Simulation summary

triclinic BaAg<sub>2</sub>SnTeS<sub>3</sub> in P1, no. 1 | r2SCAN and r2SCAN+rVV10 | ω<sub>LO</sub>,max 364 1/cm
Sr3MoO6 in R-3, at 600 K | r2SCAN meta-GGA | grain-interior phonon thermal conductivity parallel to a at 100 nm grain size 2.2 W/(m K) | κ<sub>L</sub> along b in a single 100 nm grain 2.2 W/(m K) | κ<sub>L</sub> along c in a single 100 nm grain 1.8 W/(m K)
orthorhombic CuInZrSeS<sub>2</sub> in Cmcm, no. 63, conduction-band electrons | r2SCAN + spin-orbit coupling (remark: The undoped crystal's own electrons and holes change the coefficient by 10 μV/K or more up to 10¹⁸ per cm³ at 600 K and up to 10¹⁹ at 900 K, and the second set's often at heavier doping and lower temperature too. Those values hang on the gap, and on giving electrons and holes the same relaxation time. r2SCAN usually makes a gap too narrow. HSE06 gives these bands a gap of 1.06 eV) | thermopower at room temperature for a doping level of 1e+18 cm⁻³ -595 μV/K | thermopower at room temperature for a doping level of 1e+19 cm⁻³ -399 μV/K | thermopower at room temperature for a doping level of 1e+20 cm⁻³ -214 μV/K | thermopower at room temperature for a doping level of 1e+21 cm⁻³ -67 μV/K
tetragonal Ag<sub>2</sub>ZnGeTe<sub>4</sub> in I-4, no. 82 | r2SCAN+rVV10 | pressure coefficient of the highest-frequency mode 5.4 cm-1/GPa | Grueneisen coefficient of the highest-lying vibrational mode 1.22 | minimum mode Grüneisen parameter for frequencies at or above 50 cm-1 -0.5 | bulk modulus 49 GPa
C15 LuRh2 in Fd-3m | r2SCAN meta-GGA | resistivity ρ at 300 K 26.0 micro-ohm cm
rhombohedral Sn<sub>3</sub>W(PO<sub>4</sub>)<sub>6</sub> in R3, no. 146 | r2SCAN meta-GGA | total (electronic + ionic) dielectric constant 7.6
orthorhombic SrMnN<sub>3</sub> in Cmcm, no. 63 | r2SCAN meta-GGA | V/N 13.6 Å³ per atom
tetragonal BaNiS<sub>2</sub> in P4/nmm, no. 129 | r2SCAN meta-GGA (remark: has imaginary modes) | most imaginary phonon frequency -38 1/cm
ZnSiAsP in Cc, at 300 K | r2SCAN meta-GGA | third-order force as a percentage of the second-order force for classical thermal displacements 16 | four-phonon share of heat-carrying phonon scattering in per cent 6 | 100 × κ<sub>C</sub>/(κ<sub>P</sub> + κ<sub>C</sub>) 0.00
tetragonal Ag<sub>2</sub>GaAlTe<sub>4</sub> in I-4, no. 82 | r2SCAN+rVV10 | relative change in cell parameter a (%) for a relative volume change of 1% 0.31 | per cent change in c-axis length for a unit-cell volume change of 1 per cent 0.37
tetragonal Sc<sub>2</sub>MoO<sub>6</sub> in P4<sub>2</sub>/mnm, no. 136 | r2SCAN meta-GGA | frequency of the strongest IR mode 264 1/cm | integrated IR intensity (strongest peak) 5222 km/mol | total infrared intensity 16829 km/mol | ω<sub>LO</sub>,max 789 1/cm
monoclinic SrCuScSe<sub>3</sub> in P2<sub>1</sub>/m, no. 11 | r2SCAN + spin-orbit coupling (remark: The undoped crystal's own electrons and holes change the coefficient by 10 μV/K or more up to 10¹⁸ per cm³ at 600 K and up to 10¹⁹ at 900 K, and the second set's often at heavier doping and lower temperature too. Those values, of which some even have their sign reversed, hang on the gap, and on giving electrons and holes the same relaxation time. r2SCAN usually makes a gap too narrow. HSE06 gives these bands a gap of 1.27 eV) | intrinsic charge-carrier density (n<sub>i</sub>, 300 K) 2.6e+14 per cm³ | intrinsic charge-carrier density (n<sub>i</sub>, 600 K) 3e+17 per cm³ | intrinsic charge-carrier density (n<sub>i</sub>, 900 K) 3.9e+18 per cm³